Simulation summary

r2SCAN+D3(BJ) gives a neutral vacant Ta site (Va_Ta) (site 2 of 2) in 4Hb-TaSe₂ in P6₃/mmc, #194 (36-atom host supercell) a density of states within about 0.4 eV of the Fermi level of 0.503 states/eV per atom.
DFT (PBE) gives ordered BaSn₀.₅Ge₂.₅ in Amm2, #38 a density of states within about 0.4 eV of the Fermi level of 0.324 states/eV per atom.
DFT (r2SCAN) gives a neutral vacant Al site (Va_Al) (site 1 of 3) in ordered Ta₀.₅Nb₀.₅Al₃ in Cmmm, #65 (32-atom host supercell) a density of states within about 0.4 eV of the Fermi level of 0.283 states/eV per atom.
vdW-DF-C09 gives a free-standing 2D crystal of ordered Sn₀.₅Si₀.₅STe₀.₅Se₀.₅ a density of states within about 0.4 eV of the Fermi level of 0.196 states/eV per atom.
WC predicts that Ti4AuZn in C2/m has a density of states within about 0.4 eV of the Fermi level of 0.762 states/eV per atom.
MS2 predicts that a neutral vacant C site (Va_C) (next to 4 Si) in ordered Ge₀.₅SiSn₀.₅C in P3m1, #156 (24-atom host supercell) has a density of states within about 0.4 eV of the Fermi level of 0.169 states/eV per atom.
GFN1-xTB (tight binding) gives a neutral Ge vacancy (site 2 of 6) in Ge3C in P3m1 (32-atom cell) a density of states within about 0.4 eV of the Fermi level of 0.165 states/eV per atom.
DFT (PBEsol) predicts that neutral antisite Re on the W sublattice (Re_W) in ReW₃ in Pm3̄n, #223 (32-atom host supercell) has a density of states within about 0.4 eV of the Fermi level of 0.712 states/eV per atom.
DFT (PBEsol) predicts that ordered Hf₀.₂Zr₀.₄Ti₀.₄N in I4/mmm, #139 has a density of states within about 0.4 eV of the Fermi level of 0.400 states/eV per atom.
rev-vdW-DF2 predicts that ordered Ge₀.₅Si₄.₅C in P1, #1 has a density of states within about 0.4 eV of the Fermi level of 0.115 states/eV per atom.
DFT (r2SCAN) gives substitutional B on the C site (B_C) (next to 4 Nb and 2 Ta) in ordered Ta₀.₅Nb₁.₅CN in Pm, #6 (25% B substitution) a density of states within about 0.4 eV of the Fermi level of 0.542 states/eV per atom.
DFT (PBEsol) gives a neutral vacant Mg site (Va_Mg) (site 3 of 3) in ordered MgS₀.₈Te₀.₂ in R3̄m, #166 (30-atom host supercell) a density of states within about 0.4 eV of the Fermi level of 0.171 states/eV per atom.
rev-vdW-DF2 gives Se substituting for N (site 2 of 4) in Ti4HfCN4 in R3m (8.33% Se) a density of states within about 0.4 eV of the Fermi level of 0.395 states/eV per atom.
DFT (PBEsol) predicts that As substituting for Ge (next to 2 Ge and 2 Sn) in SnGe5 in Imm2 (under +1.6% of biaxial strain in the (100) plane ({110} on the underlying cubic axes), 20% As) has a density of states within about 0.4 eV of the Fermi level of 0.392 states/eV per atom.
DFT (PBE) gives EuBaO₂ in P4/mmm, #123 (remark: doubtful) a density of states within about 0.4 eV of the Fermi level of 0.518 states/eV per atom, a spin polarisation near the Fermi level of 82.37 % and an energy of mixing from EuO and BaO in the Fm-3m structure of 96.38 meV/atom.
SCAN predicts that TiSi2TaC4 in P3m1 has a density of states within about 0.4 eV of the Fermi level of 0.237 states/eV per atom.
DFT (PBE) predicts that Sn2Si5Ge in P3m1 has a density of states within about 0.4 eV of the Fermi level of 0.079 states/eV per atom.
DFT (r2SCAN) predicts that substitutional Cd on the Li site (Cd_Li) in Hg₃Li in P6₃/mmc, #194 (+1.2% biaxial strain in the (0001) plane, 1/6 doping) has a density of states within about 0.4 eV of the Fermi level of 0.268 states/eV per atom.
DFT-LDA predicts that Nb4RuAlC2 in P-3m1 has a density of states within about 0.4 eV of the Fermi level of 0.485 states/eV per atom.
r2SCAN+rVV10 gives a neutral Au-on-Fe antisite (next to 8 Fe and 4 Pt) in Fe6PtAu in P4/mmm (32-atom cell) a density of states within about 0.4 eV of the Fermi level of 0.730 states/eV per atom, a spin polarisation near the Fermi level of -65.72 %, a net spin moment of the cell of 67.81 μB and a largest spin moment on one atom of 2.989 μB.
PW91 gives Zn₃PrSi₂ in P6/mmm, #191 (remark: doubtful: the run may have ended in a false, metastable or unconverged electronic or spin state) a density of states within about 0.4 eV of the Fermi level of 1.084 states/eV per atom, a spin polarisation near the Fermi level of 60.77 % and a largest spin moment on one atom of 2.443 μB.
WC predicts that substitutional S on the N site (S_N) (site 1 of 2) in Ga₃N₂As in P3m1, #156 (substitution level 1/8) has a density of states within about 0.4 eV of the Fermi level of 0.139 states/eV per atom.
WC gives ordered Co₂Hf₀.₅Zr₀.₅Si₁.₅Ge₀.₅ in Amm2, #38 a density of states within about 0.4 eV of the Fermi level of 0.607 states/eV per atom and an energy of mixing from Co4HfZrSi4 and Co4HfZrGe4 in the Cmmm structure of 0.975 meV/atom.
DFT (r2SCAN) gives Sb substituting for Ge in ThNi2Ge2 in I4/mmm (under +0.75% of biaxial strain in the (001) plane (on the ordered crystal's own axes), 25% Sb) a density of states within about 0.4 eV of the Fermi level of 0.487 states/eV per atom.
DFT (PBE) gives ordered In₀.₅Ga₀.₅As₀.₅Sb₀.₅ in R3m, #160 a density of states within about 0.4 eV of the Fermi level of 0.124 states/eV per atom.
DFT (PBE) gives S substituting for N (site 1 of 2) in Sc5N4P in R-3m (1 in 16) a density of states within about 0.4 eV of the Fermi level of 0.176 states/eV per atom.
rev-vdW-DF2 gives Ba substituting for Th in ThGe2 in Cmmm (25% Ba) a density of states within about 0.4 eV of the Fermi level of 0.487 states/eV per atom.
DFT (PBE) gives a neutral vacant Mo site (Va_Mo) in NiMoP in P6̄2m, #189 (27-atom host supercell) a density of states within about 0.4 eV of the Fermi level of 0.602 states/eV per atom.
r2SCAN+rVV10 gives a neutral vacant Ta site (Va_Ta) in IrNbTa₂ in Fm3̄m, #225 (32-atom host supercell) a density of states within about 0.4 eV of the Fermi level of 0.633 states/eV per atom.
DFT (PBE) predicts that neutral antisite Ga on the P sublattice (Ga_P) in Ga₄P₃N in P4̄3m, #215 (32-atom host supercell) has a density of states within about 0.4 eV of the Fermi level of 0.097 states/eV per atom.
DFT (PBE) gives substitutional Cl on the O site (Cl_O) (site 1 of 2) in Cu₃Ca₂SrO₆ in P2/m, #10 (substitution level 1/12) a density of states within about 0.4 eV of the Fermi level of 0.173 states/eV per atom.
DFT (r2SCAN) predicts that substitutional C on the N site (C_N) (site 4 of 4) in Zr₂HfN₃ in P3̄m1, #164 (substitution level 1/18) has a density of states within about 0.4 eV of the Fermi level of 0.249 states/eV per atom.